Computed values

With r2SCAN meta-GGA, we obtain for Ca₂RhGeO₆ (P2₁/c) a max. atomic moment of 0.43 μB, a spontaneous magnetization of 0.00 T and an energy by which FM order is favored over the best competing order of -13.7 meV per magnetic atom.
Calculations on CuInGe2P4 (Pc) with r2SCAN+rVV10 yield a ρ_calc of 4.56 g/cm^3, an E_hull (compound itself excluded from the hull) of 10 meV/atom and a cohesive energy per atom of 3.82 eV per atom.
With r2SCAN meta-GGA, we obtain for CaPd₂O₂(SeO₄) (Pnma) a volume per atom of 14.4 A^3/atom.
Calculations on the (100) Zr₃O₃N₂ surface (Cmcm) with r2SCAN meta-GGA yield a specific surface energy of 1.21 J m⁻².
With r2SCAN meta-GGA, we obtain for the (321) La₄As₃ surface (I-43d) a specific surface energy of 0.95 J m⁻².
Calculations on SnNbF₆ (C2/m) with HSE06+D3 yield a computed direct gap Eg^dir of 2.64 eV and a ρ_calc of 5.14 g/cm^3.
With r2SCAN meta-GGA, we obtain for NbV₅Hg₂ (P-4m2) a G-modulus of 64 GPa and an elastic modulus of 165 GPa.
With r2SCAN meta-GGA, we obtain for Mn₃Co₄Pt (Amm2) an E_form of -0.14 eV per atom.
With r2SCAN meta-GGA, we obtain for the (01-12) Fe₃RhSi₄ surface (R3) a specific surface energy of 1.85 J m⁻².
Calculations on CuCdO₂ (C2/c) with r2SCAN+U yield a max. atomic moment of 0.67 μB, a spontaneous magnetization of 0.00 T and an energy by which FM order is favored over the best competing order of -8 meV per magnetic atom.
With GGA-PBEsol, we obtain for Nb4Fe2Ge (P6/mmm) a max. atomic moment of 1.11 μB, a spontaneous magnetization of 0.00 T, an abs(P(EF)) of 0.00 % and an energy by which FM order is favored over the best competing order of -5 meV per magnetic atom.
Calculations on Y₂Zn₂Se₅ (Cm) with r2SCAN+rVV10 yield an E_form of -1.57 eV per atom.
Calculations on NiVO(AsO₄) (Pnma) with r2SCAN+U yield a volume per atom of 11.6 A^3/atom.
With r2SCAN meta-GGA, we obtain for CoPd₃Ge₄ (Pm) a ρ_calc of 9.04 g/cm^3, a cohesive energy per atom of 4.39 eV per atom and a DOS(EF) of 0.278 per eV per atom.
With r2SCAN meta-GGA, we obtain for Nb2WCoB3 (Cmcm) an E_form of -0.63 eV per atom.
With r2SCAN+U, we obtain for MnVO₄ (Cm) a G-modulus of 56 GPa and an elastic modulus of 142 GPa.
Calculations on Ba₂Sr₆Ti₅Re₃O₂₄ (R-3) with r2SCAN+U yield a computed energy gap of 0.00 eV.
With r2SCAN meta-GGA, we obtain for TaSi (C2/m) a volume per atom of 15.5 A^3/atom.
With r2SCAN+rVV10, we obtain for Ru₃Bi₅ (P-1) a computed energy gap of 0.00 eV.
Calculations on Ti₆Mn₆Fe₃Ga₂Si (P-3m1) with r2SCAN meta-GGA yield a bulk elastic modulus of 111 GPa.
With r2SCAN meta-GGA, we obtain for Cu₂Ti₂O₅ (C2/m) a volume per atom of 11.8 A^3/atom.
Calculations on CsVF3 (P63/mmc) with HSE06 hybrid DFT yield a magnetic moment per atom of 0.00 μB per atom.
With r2SCAN meta-GGA, we obtain for Mg₃VO₄ (P2/c) a max. atomic moment of 2.07 μB, a spontaneous magnetization of 0.00 T and an energy by which FM order is favored over the best competing order of -422 meV per magnetic atom.
With r2SCAN+rVV10, we obtain for Li₂InAlTe₄ (I-4) a volume per atom of 31.1 A^3/atom.
With r2SCAN meta-GGA, we obtain for Mo₄B (P-4m2) a magnetic moment per atom of 0.00 μB per atom.
Calculations on CuFeRu₂O₆ (C2/m) with r2SCAN+U yield an E_form of -1.19 eV per atom.
Calculations on Rh₂SbTe₆ (Pbca) with r2SCAN+rVV10 yield an E_form of -0.25 eV per atom.
With r2SCAN+U, we obtain for Cu₂O(O₂) (P2/c) a max. atomic moment of 0.62 μB, a spontaneous magnetization of 0.00 T and an energy by which FM order is favored over the best competing order of -55 meV per magnetic atom.
Calculations on FeOs (P4/nmm) with r2SCAN with spin-orbit coupling, self-consistent yield a magnetic anisotropy energy density K calculated self-consistently with r²SCAN of -10.82 MJ/m³ and a MCA energy per magnetic atom calculated self-consistently with r²SCAN of -1.764 meV.
Calculations on LaCoGe (P4/nmm) with r2SCAN meta-GGA yield a max. atomic moment of 1.47 μB, a spontaneous magnetization of 0.00 T, an abs(P(EF)) of 0.00 % and an energy by which FM order is favored over the best competing order of -40 meV per magnetic atom.
With r2SCAN+rVV10, we obtain for GaS₂ (P2₁/c) a volume per atom of 23.4 A^3/atom.
With r2SCAN meta-GGA, we obtain for (NH4)3Ta3Cl10 (R-3m) a volume per atom of 17.4 A^3/atom.